Crystal, Space group, Functional, Remark, E_f [eV/atom], expt.
NaGeAs, "R3m, rhombohedral", N12, -, -0.22, -
Sn5GeSiC3, "Cm, monoclinic", r2SCAN meta-GGA, -, 0.68, -
ordered Zn0.5Cd0.5S0.25Te0.75, "C2, monoclinic", HSE06 hybrid DFT, -, -0.65, -
TaRh2Zn, "I4/mmm, tetragonal", r²SCAN+D3(BJ)+SOC, -, -0.66, -
BeZnSe2, "I-42d, tetragonal", SevenNet-l3i5 (machine-learned potential), -, -0.76, -
Ag3AuAl4, "I4mm, tetragonal", optB88-vdW, doubtful: it includes the strain energy of another functional's geometry, -0.14, -
CdTlPSe, "R3m, rhombohedral", r2SCAN meta-GGA, -, -0.28, -
ZnGaPO, Pca21, r2SCAN meta-GGA, -, -0.98, -
CoRh7, "Fm-3m, cubic", HSE06 hybrid DFT, not the ground state, -0.10, -
Na2LiH3I2ClBr3, P1, DFT (PBEsol), -, -0.93, -
LuIr, "P63/mmc, hexagonal", DFT (PBEsol), -, -0.66, "LuIr (Pm-3m): formation enthalpy = -171 kJ/mol (298 K, high temperature calorimetry)"
LaGeNO2, "Imma, orthorhombic", r2SCAN meta-GGA, -, -2.06, -
In4PBiSb2, "Amm2, orthorhombic", WC, doubtful: it includes the strain energy of another functional's geometry, -0.02, -
KLi2CuO2, I4/mmm, LAK, doubtful: it includes the strain energy of another functional's geometry, -1.47, -
AgSbSe3, "Cmcm, orthorhombic", r²SCAN+D4+SOC, doubtful: it includes the strain energy of another functional's geometry, -0.07, -
Ga3AsS2, Immm, HSE06 hybrid DFT, -, -0.34, -
ordered Hg0.25Zn0.75S0.5Se0.5, "Amm2, orthorhombic", DFT (PBEsol), -, -0.58, -
AsTeCl, "P63mc, hexagonal", GAM, doubtful: it includes the strain energy of another functional's geometry, -0.27, -
ordered In0.4Ga0.6As0.4Sb0.6, "Imm2, orthorhombic", DFT (PBEsol), -, -0.13, -
MoRuCu, "I4mm, tetragonal", PET-MAD-S 1.6 (machine-learned potential), -, 0.17, -
Cs2Rb2OIBr, "I4mm, tetragonal", DFT-LDA, doubtful: it includes the strain energy of another functional's geometry, -1.64, -
ordered Cd0.5Hg0.5Se0.25S0.75, "C2, monoclinic", DFT (PBEsol), -, -0.41, -
CoGaSn, "F-43m, cubic", r2SCAN meta-GGA, -, -0.03, -
ordered CsAuTe2.5Se0.5, "C2, monoclinic", vdW-DF-cx, doubtful: it includes the strain energy of another functional's geometry, -0.39, -